First-principles data

With PBEsol, we obtain for neutral V_Ta in orthorhombic N3Nb2Ta (Amm2) (30-atom cell) a mean outward displacement of first-shell atoms from the defect site of 0.130 angstrom and a maximum host-atom displacement of 0.151 angstrom.
With PBE, we obtain for a neutral O vacancy in wurtzite MgO (P63mc) (under +2.25% of biaxial strain in the (0001) plane, 36-atom cell) a mean outward displacement of first-shell atoms from the defect site of 0.015 angstrom and a maximum host-atom displacement of 0.099 angstrom.
Calculations on neutral S_Ge (site 3 of 3) in monoclinic Ge3STe2 (Cm) (24-atom cell) with PBEsol yield a mean outward displacement of first-shell atoms from the defect site of 0.053 angstrom and a maximum host-atom displacement of 0.229 angstrom.
Calculations on a neutral In-on-Ga antisite (site 3 of 5) in Ga5InAs6 (P3m1) (36-atom cell) with r2SCAN yield a mean outward displacement of first-shell atoms from the defect site of 0.134 angstrom and a maximum host-atom displacement of 0.142 angstrom.
Calculations on neutral Cu_In in delafossite CuInO2 (28-atom cell) with r2SCAN yield a mean outward displacement of first-shell atoms from the defect site of -0.083 angstrom and a maximum host-atom displacement of 0.097 angstrom.
With PBEsol, we obtain for neutral V_B in rhombohedral Al2B2O7Sr (R32) (36-atom cell) a mean outward displacement of first-shell atoms from the defect site of -0.105 angstrom and a maximum host-atom displacement of 0.436 angstrom.
With rVV10, we obtain for neutral V_Te (site 2 of 6) in trigonal ordered MoSe0.5Te1.5 (P3m1) (36-atom cell) a mean outward displacement of first-shell atoms from the defect site of 0.487 angstrom and a maximum host-atom displacement of 1.806 angstrom.
With PBE, we obtain for neutral Te_Se in orthorhombic ordered Cd0.5Zn0.5Se0.25Te0.75 (Pmm2) (32-atom cell) a mean outward displacement of first-shell atoms from the defect site of 0.134 angstrom and a maximum host-atom displacement of 0.139 angstrom.
With r2SCAN, we obtain for neutral V_Al (site 1 of 2) in trigonal Al2As3Ga (P3m1) (24-atom cell) a mean outward displacement of first-shell atoms from the defect site of -0.085 angstrom and a maximum host-atom displacement of 0.124 angstrom.
With r2SCAN, we obtain for neutral Ge_Mg (site 2 of 2) in rhombohedral GeMg2O6Ti (R3) (40-atom cell) a mean outward displacement of first-shell atoms from the defect site of 0.090 angstrom and a maximum host-atom displacement of 0.128 angstrom.
With PBE, we obtain for neutral V_Al in trigonal AlB2P3 (P3m1) (24-atom cell) a mean outward displacement of first-shell atoms from the defect site of -0.274 angstrom and a maximum host-atom displacement of 0.373 angstrom.
Calculations on neutral Si_Ge in rhombohedral ordered Ge0.2Si0.8 (R-3m) (30-atom cell) with PBE yield a mean outward displacement of first-shell atoms from the defect site of -0.043 angstrom and a maximum host-atom displacement of 0.045 angstrom.